First-principles data

crystal & space group & case & theory & workfunction [eV] \\
\hline
LiPd2Sn & Fm-3m & (110) surface, 4.5 Å film & DFT-r2SCAN & 4.17 \\